First-principles data

Crystal & Symmetry & System & Method & Remark & Result \\
\hline
amorphous Al2O3 surface bearing 7.2 OH groups per nm² & - & reaction Mo(CO)6 → Mo(CO)5* + CO at a full inhibitor layer of (dimethylamino)trimethylsilane (bound by SiMe3(NMe2) + H* → SiC3H9* + C2H7N; 2.7 per nm²), supercell area 1.11 nm², p_gas = 10 Pa & transition-state theory on ωB97M-V//r2SCAN+rVV10 & not checked against measurements; from a constrained structure, not a true saddle; one patch of a glass that a learned potential made; the slab has a lower form; with estimated vibrations & Arrhenius activation energy of the reaction from the adsorbed state (250 °C) 1.91 eV; log10 of the rate constant of the reaction from the adsorbed state in s⁻¹ (250 °C) -6.2; log10 of the reverse rate constant in s⁻¹ (250 °C) 12.8; log10 of the reaction probability per collision (250 °C) -17.2 \\
bare Mo(110) substrate & - & ordered monolayer of the alkyne C8H6 (R-C≡CH → RCC* + ½ H2, R = phenyl), 3.58 molecules per square nanometre, with 1 in the computational cell & optB88-vdW on rev-vdW-DF2 geometries & this kind of calculation missed its lab check; such changes were mostly too negative; noisy by about 0.05 eV & change in work function on coating -0.70 eV \\
Ru(CH2C(CH)CH2)(CO)3* → Ru(CO)3* + CH2C(CH)CH2* on the Al-terminated RuAl(100) surface & - & - & r2SCAN+rVV10//rev-vdW-DF2 & this method puts whole depositions too far uphill & reaction energy (each species adsorbed separately) -0.66 eV \\
surface formed by adsorbing H atoms on bare bixbyite In2O3(111) at an areal density of 20.3 nm⁻² & - & simulation cell with a 1.78 nm² cross-section parallel to the surface & r2SCAN+rVV10 & a rebuilt layer, which a real surface needn't reach; electrons probably enter the slab's conduction band, so it's sensitive to the cell and method & mean Bader charge before the modification (lifted surface In bonded to 4 H of the added atoms) 1.92 e; mean Bader charge after the modification (lifted surface In bonded to 4 H of the added atoms) 1.11 e \\
gas-phase reaction Zn(C2H5)(hfac) → ZnH(hfac) + C2H4 & - & hfac: hexafluoroacetylacetonate & rev-vdW-DF2//PBE0-D3(BJ) & the same calculation in ωB97M-V missed its lab check & reaction enthalpy at 298 K 97.2 kJ/mol \\
tetragonal Hf0.5Zr0.5O2 (P42/nmc) whose cation sites are 12.5% Y and 6.25% Ge and whose O sites are 3.12% vacant for charge compensation & - & zero stress, one Hf13Zr13Y4Ge2O62 special quasirandom structure (SQS) & r2SCAN+rVV10 & not checked against measurements & shortest edge of the pseudocubic cell 5.085 Å; middle edge of the pseudocubic cell 5.117 Å; longest edge of the pseudocubic cell 5.148 Å \\
rutile titania & - & hydrogen interstitial, charge +1, Cs symmetry, atom: the defect's H, with 1 O and 1 Ti as neighbours & r²SCAN & the perfect host has unstable modes in r2SCAN & bond angle O-H-Ti 63 degrees; distance H···O (to the nearest acceptor that the O-H faces) 2.1 Å; distance O···O (to the nearest acceptor that the O-H faces) 3.06 Å; angle O-H···O (to the nearest acceptor that the O-H faces) 170 degrees \\
wz-Al0.75Sc0.25N:Ca,Hf with 4.17% Ca and 4.17% Hf as percentages of all cation sites & - & zero stress, one Al32Sc12Hf2Ca2N48 special quasirandom structure (SQS) & GGA-PBEsol & not checked against measurements & lattice constant a 3.277 Å; lattice constant c 5.006 Å \\
amorphous InGaZnO4 & - & Zn atom (bonded to 5 O; 2.90 Å from the defect) at interstitial H (charge +1; as a hydroxyl; nearest metals Zn at 2.3 Å, Zn at 2.6 Å, Zn at 2.6 Å, Zn at 2.7 Å and Ga at 2.8 Å) & r²SCAN & not checked against measurements; a learned potential made the glass; without the cell's charged background, about 0.2 eV higher per unit of positive charge; with the core hole its sign may differ & initial-state Zn 1s binding-energy shift (relative to its element's mean in the defect-free film) -0.09 eV; initial-state Zn 1s binding-energy shift (relative to the same atom without the defect) 0.05 eV \\
gaseous Si(NH2)⁻ & - & triplet, anion of: amidosilicon & r2SCAN-D4//ωB97X-D3(BJ) & the singlet is spin-contaminated, so the true gap may differ much; a ground state's spin is unsure; the ion is at best metastable & electronic energy of the singlet relative to the triplet 0.10 eV \\
amorphous InGaZnO_x (In/Ga/Zn molar ratio 2/1/1) & - & O atom (bonded to 1 In and 2 Ga; 2.92 Å from the defect) at interstitial H (charge -1; as H on metal; nearest metals Zn at 1.6 Å, In at 2.1 Å, Ga at 2.7 Å, Zn at 2.8 Å and In at 3.2 Å) & r²SCAN & such values missed their lab check; a learned potential made the glass; usually not the lowest form at this charge & quadrupole coupling C_Q of ¹⁷O 5.67 MHz; field-gradient asymmetry η 0.42 \\
GaMe3 adsorbed on bare wurtzite ZnO(10-10) & - & non-dissociative adsorption, θ = 0.75 nm⁻² & rev-vdW-DF2//r2SCAN+rVV10 & not checked against measurements; partly dissociated, with a bond stretched by over 18% & adsorption energy (negative if bound) -1.48 eV \\
fluorinated m-ZrO2(-111), F areal density 18.0 × 10¹⁴ cm⁻² & - & reaction ZrBr4* → Zr vacancy + ZrBr4(g) at a top Zr atom (originally bonded to already come out onto the surface, 6.4 Å from its site, and has 6 F), rebuilt surface geometry, in-plane cell area 1.33 nm² & HSE06-D3(BJ)//r2SCAN+rVV10 & not checked against measurements; a state may be metastable; includes a rearrangement of the surface; the surface has many rebuilt forms, and lower ones may exist; the surface is metastable, as it has a lower form & desorption energy of the etch product 2.37 eV \\
one Rh atom on free-standing monolayer 1H-MoSe2 with two neighbouring empty Se columns & - & where it lands, in a periodic sheet of 77 atoms & HSE06+rVV10 on r2SCAN+rVV10 geometries & - & highest filled level relative to the vacuum (on the atom's side) -5.60 eV; lowest empty level relative to the vacuum (on the atom's side) -4.74 eV \\
ruthenium metal (Ru) & P63/mmc, hexagonal & constant hydrostatic P = 8 GPa, tension ∥ [2-1-10], other σij relaxed, σ and ε referenced to the state under P alone & r²SCAN & - & distance between the Ru-Ru neighbours that the load stretches most (at 12.5% tensile strain) 3.018 Å; distance between the Ru-Ru neighbours that the load stretches most (at 13.8% tensile strain) 3.052 Å; distance between the Ru-Ru neighbours that the load stretches most (at 15% tensile strain) 3.085 Å \\
the aqueous equilibrium [HfF5(OH)]²⁻ + HF ⇌ [HfF6]²⁻ + H2O & - & - & r2SCAN-D4/SMD//B3LYP-D4 with no outer waters & not checked against measurements, and ωB97M-V/SMD's mean absolute error on binding constants is 8.1 log units & log10 of the equilibrium constant at 25 °C 12.0 \\